{"compound": "one Ta atom on free-standing monolayer 1H-WSe2 with one Se vacancy in the upper face", "system": "where it lands from above, in a periodic sheet of 80 atoms", "method": "HSE06+rVV10 on r2SCAN+rVV10 geometries", "energy of the highest occupied state referenced to the atom-side vacuum level [eV]": -4.29, "E_LUMO − E_vac (atom side) [eV]": -3.38}
{"compound": "single Mn atom on unsupported 1H-phase WSe2 monolayer with a pore left by removing one W and its full shell of six Se", "system": "adsorption geometry, 74-atom sheet under periodic boundary conditions", "method": "HSE06+rVV10 on r2SCAN+rVV10 geometries", "energy of the highest occupied state referenced to the atom-side vacuum level [eV]": -5.44, "E_LUMO − E_vac (atom side) [eV]": -5.03}